Simulation summary

HSE06 hybrid DFT predicts that W2Si3C5 [R3m] has a mean atomic volume of 11 Å³ per atom.
r2SCAN meta-GGA gives TiNbP₂ [R3m] (on the lattice of ScNbP2) an average nearest-neighbor distance of 2.560 angstrom and a Ti-site bond length averaged over the 6 nearest neighbours of 2.578 angstrom.